Within rev-vdW-DF2, the Al(CH3)3/Mo(321) adsorption system (remark: some starts fell apart, so it may be short-lived) is found to have a ZPE change on adsorption of -0.01 eV, a net Bader charge of the adsorbate of -0.22 e, a Δφ on adsorption at 1.11 nm² per adsorbate of -0.31 eV and an ω_max of the adsorbate (harmonic) of 3000 cm-1.